DFT results

According to HSE06 ΔSCF, a Si atom (bonded to 4 O at 1.57 to 1.66 Å; bonded to the added O; 3.2 Å into the amorphous SiO2 from the interface) at a Si dangling bond (backed by three O) with added O (charge -1; 3.0 Å into the amorphous SiO2 from the interface) in a stack of SiO₂/Si(001) stack (remark: atoms' shifts narrowly missed their lab check; one small model of the interface; a bond of the stack has broken; the frozen core made Si's shifts 12% too large in test molecules; includes this model's interface dipole) has a core-level Si 2p binding-energy shift (relative to the mean line inside the Si without the defect) of 2.50 eV.